Simulation summary

r2SCAN meta-GGA run on amorphous 1:1:4 indium-gallium-zinc oxide, O atom (of a hydroxyl; neighbours Zn at 2.03 Å (which has 4 O), Zn at 2.12 Å (5 O), In at 2.14 Å (5 O); H at 0.995 Å; 1.0 Å from the defect) at interstitial H (charge +1; as a hydroxyl; nearest metals Zn at 2.4 Å, Zn at 2.4 Å, Zn at 2.4 Å, Zn at 2.6 Å and In at 2.7 Å) (remark: such values missed their lab check; a learned potential made the glass; includes a lasting rearrangement of the glass) finished: ¹⁷O quadrupolar coupling constant C_Q = -4.59 MHz, quadrupolar asymmetry parameter η_Q = 0.72
HSE06 on r²SCAN geometries run on amorphous 3:2:1 indium-gallium-zinc oxide, O atom (of a hydroxyl; neighbours Ga at 2.04 Å (which has 5 O), In at 2.19 Å (6 O), In at 2.27 Å (4 O); H at 0.983 Å; 0.98 Å from the defect) at interstitial H (charge -1; as a hydroxyl; nearest metals Ga at 2.5 Å, Ga at 2.6 Å, Ga at 2.6 Å, In at 2.8 Å and In at 2.8 Å) (remark: such values missed their lab check; a learned potential made the glass; it may ionize in a larger cell; metals trap two of the electrons, and in HSE06 such forms are almost never as stable as charge +1; includes a lasting rearrangement of the glass) finished: ¹⁷O quadrupolar coupling constant C_Q = -5.05 MHz, quadrupolar asymmetry parameter η_Q = 0.37
HSE06 on r²SCAN geometries run on amorphous In-Ga oxide (In:Ga = 1:1), O atom (bonded to 1 In and 2 Ga; to 2 In and 2 Ga without the defect; 2.55 Å from the defect) at an O vacancy with one H 3.3 Å away (charge -1; as H on metal; the missing O was bonded to 1 In and 2 Ga; the metals nearest to the vacant site are In at 1.5 Å, Ga at 1.7 Å, Ga at 2.7 Å, Ga at 3.5 Å and In at 3.7 Å) (remark: such values missed their lab check; a learned potential made the glass; metals trap two of the electrons, and in HSE06 such forms are almost never as stable as charge +1; the sign means little, as η is near 1) finished: ¹⁷O quadrupolar coupling constant C_Q = 4.32 MHz
r2SCAN meta-GGA run on a-GaZnO (Ga:Zn = 1:1), O atom (bonded to 2 Ga and 1 Zn; 3.76 Å from the defect) at interstitial H (charge +1; as a hydroxyl; nearest metals Ga at 2.4 Å, Ga at 2.5 Å, Zn at 2.8 Å, Zn at 2.8 Å and Ga at 3.0 Å) (remark: such values missed their lab check; a learned potential made the glass) finished: ¹⁷O quadrupolar coupling constant C_Q = 6.16 MHz, quadrupolar asymmetry parameter η_Q = 0.30